monoclinic zirconium(IV) oxide (P21/c), germanium replacing zirconium, N↑ − N↓ equivalent to 0 μB at q = 0 and 1 μB at q = -1
functional: HISS
remark: one charge is never the lowest (negative U); the host also self-traps holes; from an extrapolated curve; such barriers missed their lab check, and real ones can be far lower
Marcus barrier for hole capture in charge state -1: 0.72 eV

diamond cubic Si (Fd-3m), Au on Si's site next to interstitial H, net spin 2 μB at charge 0 and 1 μB at charge -1
functional: r2SCAN meta-GGA
remark: the spin is unsure; other motions may carry the capture; one vibration describes it poorly; such barriers missed their lab check, and real ones can be far lower
Marcus barrier for hole capture in charge state -1: 0.18 eV